Computed values

Q: What does DD-r2SCANH with spin-orbit coupling give for rhombohedral CsGeCl3 (No. 160)?
A: The DD-r²SCANH direct–fundamental gap difference Eg,dir − Eg is 0.00 eV.

Task: estimate the DD-r2SCANH with spin-orbit coupling result for NaCaIrH6 (No. 216).
Answer: DD-r²SCANH direct–fundamental gap difference Eg,dir − Eg 0.06 eV

Q: What does DD-r2SCANH with spin-orbit coupling give for scheelite-type LuAsO4?
A: The DD-r²SCANH direct–fundamental gap difference Eg,dir − Eg is 0.00 eV.

Task: estimate the DD-r2SCANH with spin-orbit coupling result for IrSi3P3 (No. 1).
Answer: DD-r²SCANH direct–fundamental gap difference Eg,dir − Eg 0.61 eV